Computed values

At the RPBE level, a (0 0 1)-oriented surface of SnRh2Te (P2_1/m) shows a RPBE ΔE_ads(*H) of -0.21 eV.
According to RPBE, a (0 0 1)-oriented surface of Cu49Ni2Ge6 (Cm) (remark: relaxed again to a volume 9% larger than its try's) has a RPBE ΔE_ads(*H) of -0.37 eV, a DFT-RPBE OH adsorption energy of -0.10 eV and a RPBE adsorption energy of H relative to that of OH of -0.26 eV.
At the RPBE level, a (0 2 1)-oriented surface of Ti2MnO4 (Pnnm) shows a RPBE ΔE_ads(*H) of 0.09 eV.
According to RPBE, a (5 1 1)-oriented surface of In2AuPdRh (Cmmm) has a RPBE ΔE_ads(*H) of -0.18 eV.